ordered Ga0.875Al0.125As in F-43m, Hf on the Al site, ordered alloy by DD-RSH-CAM (remark: this method missed its lab check) -> maximum stable charge state 1 e, lowest stable charge state 0.00 e
zinc-blende ZnSe in F-43m, Ba on the Zn site by DD-RSH-CAM -> maximum stable charge state 2 e, lowest stable charge state 0.00 e
galena (PbS) in Fm-3m, Ta on the Pb site by DD-RSH-CAM (remark: a further charge may be stable; this method missed its lab check) -> maximum stable charge state 3 e, lowest stable charge state 0.00 e
rhombohedral YOF in R-3m, interstitial Ar by DD-RSH-CAM (remark: a lower state may be missing; the carriers may be the host's own; a charge may not be stable; a further charge may be stable; this method missed its lab check) -> maximum stable charge state 1 e, lowest stable charge state -2 e
ordered Ga0.75Al0.25P in P-43m, Cd on the Al site, ordered alloy by r2SCAN with HSE06 band edges (remark: a further charge may be stable; this method missed its lab check) -> maximum stable charge state 0.00 e, lowest stable charge state -1 e
Al7BN8 in Cm, Ag on Al's site, an ordered alloy, on the 4b site with 4 N neighbours at a mean 1.90 Å by r2SCAN with HSE06 band edges -> maximum stable charge state 3 e, lowest stable charge state -2 e
manganese substituting for molybdenum next to one hydrogen adatom in free-standing monolayer 2H-MoTe2 by HSE06 hybrid DFT -> highest stable charge state 1 e, most negative stable charge state -1 e
c-BN, K on the B site by DD-RSH-CAM -> maximum stable charge state 2 e, lowest stable charge state -2 e
stibnite Sb2S3 in Pnma, interstitial Co by HSE06 hybrid DFT (remark: a lower state may be missing; a further charge may be stable; this method missed its lab check) -> maximum stable charge state 2 e
luzonite-type Ga0.75Al0.25As, Pd on the Ga site, ordered alloy by DD-RSH-CAM -> maximum stable charge state 1 e, lowest stable charge state -2 e
Si2CN4 in Aea2, Pd on the Si site by HSE06 hybrid DFT -> maximum stable charge state 1 e
ordered Mg0.25Zn0.75Se in P-43m, Pt on the Mg site, ordered alloy by r2SCAN with HSE06 band edges (remark: a charge may not be stable) -> maximum stable charge state 2 e, lowest stable charge state -2 e
rutile MgF2 in P42/mnm, Cd on Mg's site by r2SCAN with HSE06 band edges (remark: a further charge may be stable) -> maximum stable charge state 0.00 e, lowest stable charge state -2 e
YAl3N4 in Cm, Pt on Y's site, an ordered alloy by HSE06 hybrid DFT -> maximum stable charge state 2 e
MgZn7Se8 in F-43m, Sc on Zn's site, an ordered alloy, on the 4b site with 4 Se neighbours at a mean 2.47 Å by r2SCAN with HSE06 band edges (remark: a further charge may be stable; this method missed its lab check) -> maximum stable charge state 1 e, lowest stable charge state 0.00 e
BiSbTe3 in P2/m, H on Te's site, an ordered alloy, on the 2n site with 1 Sb + 2 Bi neighbours at a mean 3.04 Å by r2SCAN+rVV10 with HSE06 band edges (remark: a lower state may be missing; a charge may not be stable; a further charge may be stable; this method missed its lab check) -> maximum stable charge state 1 e
ordered Hf0.5Zr0.5O2 in Cmmm, Ag on the Zr site by DD-RSH-CAM -> maximum stable charge state 1 e, lowest stable charge state -3 e
rhombohedral LaAlO3 in R-3c, Ge on the La site by r2SCAN with HSE06 band edges (remark: this method missed its lab check) -> maximum stable charge state 1 e, lowest stable charge state -1 e
MgAl2O4 spinel in Fd-3m, Mn at an interstitial site by DD-RSH-CAM (remark: a lower state may be missing; the carriers may be the host's own; a charge may not be stable; a further charge may be stable; this method missed its lab check) -> maximum stable charge state 5 e
2H-MoSe2 in P6_3/mmc, Cr at an interstitial site by DD-RSH-CAM (remark: a lower state may be missing; this method missed its lab check) -> maximum stable charge state 2 e, lowest stable charge state 0.00 e
ZrSiO4 in I41/amd, Ba on Zr's site by HSE06 hybrid DFT (remark: a further charge may be stable) -> maximum stable charge state 0.00 e, lowest stable charge state -2 e
ordered AlSb0.5As0.5 in P-4m2, Co on the Al site, ordered alloy by HSE06 hybrid DFT (remark: this method missed its lab check) -> maximum stable charge state 0.00 e, lowest stable charge state -1 e
B-Ta2O5 in C2/c, As on the O site, occupying 8f with 2 Ta neighbours at an average 1.92 Å by HSE06 hybrid DFT (remark: not checked against measurements) -> maximum stable charge state 7 e
zinc-blende InSb in F-43m, Re on In's site by HSE06 hybrid DFT (remark: a charge may not be stable; this method missed its lab check) -> maximum stable charge state 1 e, lowest stable charge state 0.00 e
ordered In0.25Al0.75As in P-43m, Cu at an interstitial site, ordered alloy by DD-RSH-CAM (remark: a lower state may be missing; this method missed its lab check) -> maximum stable charge state 1 e, lowest stable charge state 0.00 e
orthorhombic Sb2Se3 in Pnma, Si on the Se site, Wyckoff position 4c, coordinated by 3 Sb at an average distance of 2.87 Å by r2SCAN+rVV10 with HSE06 band edges (remark: a further charge may be stable) -> maximum stable charge state 4 e, lowest stable charge state -2 e